Q: What does r2SCAN give for a Hg substitutional on Al (Hg(Al)) (next to 6 Al and 6 Co) in Co2Al5 (P63/mmc) (site fraction 1/20)?
A: The lattice parameter a is 7.676 Å, the cell length c is 7.565 Å, the average distance from the dopant site to its 12 nearest neighbors is 2.651 Å and the per-atom volume change ΔV/V0 is 2.577 %.

Task: estimate the PBEsol result for Mn3Co (I4/mmm) (remark: doubtful).
Answer: compression modulus 227 GPa

Q: What does r2SCAN give for Ge substituting for O (2-fold site) in ZnMoO4 (P2/c) (12.5% Ge) (remark: doubtful: two programs disagree under PBEsol)?
A: The maximum spin magnetic moment on a single atom is 1.032 Bohr magnetons.

Q: What does HSE06 give for Hg2ZnTe3 (Cc)?
A: The calculated direct band gap is 0.575 eV.

Q: What does HSE06 give for a neutral vacancy on the Au sublattice (V(Au)) (12-fold site) in MgAu6 (P4/mmm) (28-atom simulation cell)?
A: The mean density of states in a window of roughly ±0.4 eV centred on EF is 0.246 states/eV per atom.

Task: estimate the PET-OMat-S (machine-learned potential) result for Ag4TeSe3S2 (Cm).
Answer: Voigt–Reuss–Hill shear modulus 8.26 GPa, Young's modulus (Voigt–Reuss–Hill average) 23.34 GPa, maximum zone-centre phonon frequency ω_max of the modelled cell 349.1 cm^-1, Ag2Te2S–Ag2Se2S mixing energy (C2/m endmembers as reference) -5.047 meV atom⁻¹, ν_VRH 0.412 and polycrystalline longitudinal elastic wave velocity vl 3.118 km/s

Q: What does WC give for the (001) surface of VGe (P213) (4.8 Å film) (remark: doubtful: it includes the strain energy of another functional's geometry)?
A: The E_surf is 1.72 J m-2.

Q: What does PBEsol give for CsScCdCl6(11-20) surface (P312) (film thickness 6.7 Å)?
A: The valence band maximum below the vacuum level is 7.47 eV.